HSE06 ΔSCF on r2SCAN+rVV10 geometries predicts that an O atom (in C2H3O2; bonded to C; accepting 2 H bonds from O) of reacted acetic acid (split into C2H3O2 (on Zr) and H (on O)) on hydroxylated m-ZrO2(-111) at a bridging OH coverage of 4.5 nm⁻² (at a coverage of 0.75/nm²) (remark: its lab check passed, but had no case like this; other products may be lower) has a BE(O 1s) relative to E_vac of the surface prior to adsorption (single-line experimental calibration) of 536.43 eV and an EB(O 1s) − EB(substrate O 1s) of 1.80 eV.
a collision-limit estimate on r2SCAN-D4//PBE0-D3(BJ) with Lindemann falloff gives the gas-phase reaction Al(hfac)(CH3)2 → Al(hfac)(CH3) + CH3 (hfac: hexafluoroacetylacetonate) (remark: not checked against measurements) a common logarithm of an upper bound to k in s⁻¹ at 300 °C, N2 bath gas at 100 Pa of -3.4.
rev-vdW-DF2 predicts that the band of the C-H stretch of CH2 bonded to C and N (the higher in wavenumber of 2 such; one mode per cell) at the reacting site after the step O-H* + Hf(NEtMe)4 → O-Hf(NEtMe)3* + HNEtMe on amorphous SiO2 with 4.1 OH/nm² (A_cell = 1.5 nm²) (remark: not checked against measurements; one small patch, and a learned potential made the glass; the product may have lower forms) has an IR band intensity per simulation cell (electric field along the surface normal) of 6.6 km/mol.
PBEsol on HSE06 geometries gives interstitial N in InGaZnO4 (space group P2/m) (Ga and Zn ordered in rows, charge +1, spin 1, about Cs symmetry, nucleus: In with 6 O at 2.10 to 2.31 Å, 2.95 Å from the atom with the most spin) (remark: this charge is never the stable one) a NQCC of ¹¹⁵In of 196 MHz and a net unpaired spin inside the atomic Voronoi polyhedron of 0.010 electrons.